First-principles data

[TASK] an N vacancy with added 2 F near the interface of Si3N4 on the polar faces of GaN, 1.4 Å into the amorphous Si3N4 from interface 2, the N face, (000-1), of GaN against Si3N4 (remark: one site in one model; a metastable level in HSE06; the same calculation in HSE06 missed its lab check): transition level above valence band of GaN (+1/0) = 3.07 eV, transition level above valence band of GaN (0/-1) = 1.07 eV
[HISS] nitrogen vacancy with an added oxygen atom near the interface of SiO2 deposited on GaN(1-100), 0.5 Å from interface 1 on the GaN side (remark: one site in one model; the same calculation in HSE06 missed its lab check): transition level above valence band of GaN (+1/-1) = 3.36 eV